DFT results

With r2SCAN, we obtain for Sc₃Zr₃FeBi₂ (space group P-62m) a lattice parameter a of 7.891 Å and a c of 3.769 Å.
With SOGGA11-X, we obtain for MgNbRuAl (space group F-43m) a theoretical maximum gap around the Fermi energy of 2.235 eV and a theoretical occupied-unoccupied gap of 2.235 eV.
Calculations on a neutral Zn-on-Sn antisite in BaSrZn2SiSn (space group P3m1) (24-atom cell) with r2SCAN yield a mean density of states in a window of roughly ±0.4 eV centred on EF of 0.344 states/eV per atom.
Calculations on a neutral Hg-on-S antisite in Hg4SSeTe2 (space group I-42m) (32-atom cell) with HISS yield a theoretical maximum gap around the Fermi energy of 0.697 eV and a theoretical occupied-unoccupied gap of 0.000 eV.
Calculations on Fe₅Co₆Si (space group Immm) with PBEsol yield a theoretical band gap of 0.00 eV.
With SCAN+rVV10, we obtain for Pt₂Se₃Te (space group P2/m) a mean density of states in a window of roughly ±0.4 eV centred on EF of 0.250 states/eV per atom.
With LDA, we obtain for the (010) surface of KCNS (space group Pbcm) (6.6 Å film) (remark: doubtful: it includes the strain energy of another functional's geometry) a surface energy σ of 0.24 J/m².
With HSE06, we obtain for Pt_Ti⁰ (site 2 of 2) in Ti₃PtSe₆ (space group R-3) (periodic cell with 30 atoms) (remark: doubtful: the average over energy may be far from the value at the Fermi level itself, and can even change the other way) a mean density of states in a window of roughly ±0.4 eV centred on EF of 0.349 states/eV per atom.
Calculations on the (110) face of BaCaZnAs₂ (space group Cmc2₁) (4.2 Å thick) with TM yield an electron affinity of 1.95 eV.
Calculations on Al₃In₅P₈ (space group C2/m) with HSE06 yield a mean density of states in a window of roughly ±0.4 eV centred on EF of 0.170 states/eV per atom.
Calculations on Oᵢ⁰ in LaPdAl₁₁ (space group P-1) (periodic cell with 26 atoms) with HSE06 yield a mean density of states in a window of roughly ±0.4 eV centred on EF of 0.321 states/eV per atom.
With PBEsol, we obtain for the (110) face of SrYO (space group C2/m) (7.8 Å thick) a workfunction of 2.55 eV.
Calculations on Ti₂Si (space group P6₃/mmc) with r2SCAN yield a lattice parameter a of 4.424 Å, a c of 5.295 Å, a crystallographic density Dx of 4.581 g/cm3, a mean NN distance of 2.585 Å and a minimum distance between any two atoms of 2.554 Å.
Calculations on a two-dimensional (2D) nanosheet of Ac₂SiBr₂ (space group P-3m1) (1-layer slab) with rVV10 yield a theoretical smallest valence-to-conduction band gap at the same k-point of 0.475 eV.
With HSE06, we obtain for a (010)-oriented film of VMo₃ (~9 Å thick ({110} of the parent cubic lattice)) (remark: doubtful) a mean density of states in a window of roughly ±0.2 eV centred on EF of 0.574 states/eV per atom.
With HSE06, we obtain for V_Ni⁰ (12-fold site) in Zr₃Ni₄Si₂ (space group P31m) (periodic cell with 27 atoms) a mean density of states in a window of roughly ±0.4 eV centred on EF of 0.547 states/eV per atom.